{"compound": "NaCuInAlTe4", "space_group": "I-4", "method": "r2SCAN+rVV10", "volume per atom [Å³ per atom]": 31.7}
{"compound": "Cl4N3Y4Zr", "space_group": "R-3m", "method": "r2SCAN+D4", "volume per atom [Å³ per atom]": 18.9}
{"compound": "Re6IrPt", "space_group": "P-6m2", "method": "r2SCAN", "volume per atom [Å³ per atom]": 14.6}
{"compound": "Cu3O4Sr", "space_group": "Pm-3n", "method": "HSE06", "volume per atom [Å³ per atom]": 11.4}
{"compound": "ScSbS3", "space_group": "P21/m", "method": "r2SCAN", "volume per atom [Å³ per atom]": 24.1}
{"compound": "Al2GaN3", "space_group": "Cmc21", "method": "r2SCAN", "volume per atom [Å³ per atom]": 10.7}
{"compound": "Bi7Te", "space_group": "Pnnm", "method": "r2SCAN+rVV10", "volume per atom [Å³ per atom]": 35.0}
{"compound": "HfO4Ra2", "space_group": "I4/mmm", "method": "r2SCAN", "volume per atom [Å³ per atom]": 17.7}
{"compound": "AuCl3Cs3Rb", "space_group": "Pm-3m", "method": "r2SCAN", "volume per atom [Å³ per atom]": 42.8}
{"compound": "AlCr12Rh7O48", "space_group": "P1", "method": "r2SCAN+U", "volume per atom [Å³ per atom]": 13.8}
{"compound": "CdNaSb", "space_group": "P-43m", "method": "r2SCAN", "volume per atom [Å³ per atom]": 27.4}
{"compound": "O6Te2Th", "space_group": "Pbcn", "method": "r2SCAN+rVV10", "volume per atom [Å³ per atom]": 14.5}
{"compound": "C32Si31Ti", "space_group": "P-43m", "method": "HSE06", "volume per atom [Å³ per atom]": 10.4}
{"compound": "CuSbTe2", "space_group": "Pnma", "method": "r2SCAN", "volume per atom [Å³ per atom]": 29.4}
{"compound": "Ba5Nb2O9", "space_group": "I4/mmm", "method": "HSE06", "volume per atom [Å³ per atom]": 16.6}
{"compound": "NbO4Ti", "space_group": "Pc", "method": "r2SCAN+U", "volume per atom [Å³ per atom]": 11.4}
{"compound": "Ni4B9N9Br8", "space_group": "P3m1", "method": "r2SCAN+rVV10", "volume per atom [Å³ per atom]": 15.4}
{"compound": "Al6Cu3Sc2Zn8", "space_group": "R-3m", "method": "PBEsol", "volume per atom [Å³ per atom]": 14.8}
{"compound": "Mo3NO3", "space_group": "P63/m", "method": "PBEsol", "volume per atom [Å³ per atom]": 11.9}
{"compound": "LiBeSc2Ti4N7", "space_group": "R3m", "method": "r2SCAN", "volume per atom [Å³ per atom]": 9.4}
{"compound": "Cu4Sn3", "space_group": "R-3m", "method": "r2SCAN", "volume per atom [Å³ per atom]": 18.6}
{"compound": "La2BeSiO6", "space_group": "Fm-3m", "method": "r2SCAN", "volume per atom [Å³ per atom]": 10.2}
{"compound": "Tb11CdCoGe8Si3O40F2", "space_group": "P-3m1", "method": "r2SCAN", "volume per atom [Å³ per atom]": 10.9}
{"compound": "GeMg2S3", "space_group": "P-3m1", "method": "r2SCAN", "volume per atom [Å³ per atom]": 18.6}